compound	case	theory	remark	E<sub>TS</sub> − E<sub>IS</sub>, with the adsorbed state as initial state (IS) [eV]
a-Al<sub>2</sub>O<sub>3</sub> (7.2 OH/nm²)	reaction OH* + AcOH → OAc* + H2O (AcOH = acetic acid), 1.11 nm² supercell	rev-vdW-DF2//r2SCAN+rVV10	r2SCAN+rVV10 missed its lab check on barriers; includes a surface proton's move; one patch of a glass that a learned potential made; the slab has a lower form	0.53